r2SCAN+rVV10 predicts that a full inhibitor layer of ethanethiol (bound by EtSH → C2H5S* + ½ H2) on pristine Ru(0001) (in-plane cell area 1.57 nm², areal density of 6.3 molecules/nm²) has a maximum opening diameter after the weakest-bound molecule is lost of 0.7 Å, a surface coverage θ from the molecules' van der Waals radii of 0.98, a largest opening diameter of 0.7 Å and a mean z_top of the molecules above the surface of 5.3 Å.